First-principles data

* La2ZnVO6 (R-3), (11-20) surface, 5.6 Å film: HSE06 (remark: doubtful: the result may have an error that comes from the set-up or the analysis) largest local spin magnetic moment μ<sub>spin</sub> 0.774 Bohr magnetons
* Cr<sub>3</sub>B<sub>2</sub> (P4/mbm), neutral vacancy on the boron sublattice, 30-atom supercell, B-rich conditions: HSE06 (remark: doubtful: it includes the strain energy of another functional's geometry) defect formation enthalpy ΔH<sub>f</sub> 1.74 eV
* Zr<sub>3</sub>C<sub>2</sub>O (C2/m), fluorine atom occupying an oxygen lattice site, on 1 of 6 sublattice sites: r2SCAN substitutional energy 1.24 eV
* Cs<sub>2</sub>BaCd<sub>2</sub>O<sub>4</sub> (C2/m): PBEsol volume per atom 22.0 Å³ per atom